First-principles data

Ru5Si3 [Pbam], Co substituting for Ru (next to 7 Ru and 6 Si), 1 in 20
functional: r2SCAN-L
average DOS within approximately ±0.4 eV of the Fermi level: 0.751 states/eV per atom

AlGaCuTa [Pmmm]
functional: r2SCAN+SOC
average DOS within approximately ±0.4 eV of the Fermi level: 0.237 states/eV per atom

Cu3W2Mo2YO12 [C2/m]
functional: HSE06
average DOS within approximately ±0.4 eV of the Fermi level: 0.126 states/eV per atom
spin polarization near EF: -22.00 %
mixing energy relative to YW4Cu3O12 and YMo4Cu3O12 in the Im-3 structure: -98.95 meV per atom

Bi4Ag3MgSr2 [C222], strontium-site sodium (Na_Sr), 1/6 substitution
functional: HISS
average DOS within approximately ±0.4 eV of the Fermi level: 0.118 states/eV per atom

CoWZrSi2 [I-4m2]
functional: optB88-vdW
average DOS within approximately ±0.4 eV of the Fermi level: 0.888 states/eV per atom
spin polarization near EF: -19.31 %
largest atomic spin magnetic moment: 0.889 Bohr magnetons

V2GdO4 [I4_1/amd], gadolinium-site tantalum (Ta_Gd), 1/4 substitution
functional: optB86b-vdW+U
remark: not the ground state
average DOS within approximately ±0.4 eV of the Fermi level: 0.521 states/eV per atom
spin polarization near EF: 37.87 %
net spin magnetic moment per cell: 35.17 Bohr magnetons
largest atomic spin magnetic moment: 6.861 Bohr magnetons

Al2C [P-3m1], aluminum-site lead (Pb_Al), 1/18 substitution
functional: r2SCAN
average DOS within approximately ±0.4 eV of the Fermi level: 0.130 states/eV per atom

TaCs2I6 [Fm-3m], iodine-site sulfur (S_I), 1/24 substitution
functional: OFR2
average DOS within approximately ±0.4 eV of the Fermi level: 0.672 states/eV per atom

In3Ir [Cmcm], neutral vacant indium site (Vac_In) (3-fold site), supercell of 24 atoms
functional: r2SCAN
average DOS within approximately ±0.4 eV of the Fermi level: 0.407 states/eV per atom

Pt3Mo [P4/mmm]
functional: r2SCAN
average DOS within approximately ±0.4 eV of the Fermi level: 0.777 states/eV per atom

Au2Pd7 [P-31m], neutral palladium antisite on the gold site (Pd_Au), supercell of 27 atoms
functional: HSE06
average DOS within approximately ±0.4 eV of the Fermi level: 1.085 states/eV per atom

Pt3Fe [P4/mmm], iron-site rhenium (Re_Fe), 1/8 substitution
functional: r2SCAN
average DOS within approximately ±0.4 eV of the Fermi level: 0.770 states/eV per atom
spin polarization near EF: -7.44 %
net spin magnetic moment per cell: 4.894 Bohr magnetons
largest atomic spin magnetic moment: 3.533 Bohr magnetons

SnTi3C [C2/m], titanium-site tantalum (Ta_Ti) (site 2 of 2), 1/18 substitution
functional: optB88-vdW
average DOS within approximately ±0.4 eV of the Fermi level: 0.945 states/eV per atom

Ta2Nb4As3P3 [P1]
functional: HSE06
average DOS within approximately ±0.4 eV of the Fermi level: 0.138 states/eV per atom

Hf6TiN7 [I4/mmm]
functional: MS0
average DOS within approximately ±0.4 eV of the Fermi level: 0.324 states/eV per atom

Al2Pt7Ca3 [C2/m], neutral vacant platinum site (Vac_Pt) (7-fold site), supercell of 36 atoms
functional: BEEF-vdW
average DOS within approximately ±0.4 eV of the Fermi level: 0.427 states/eV per atom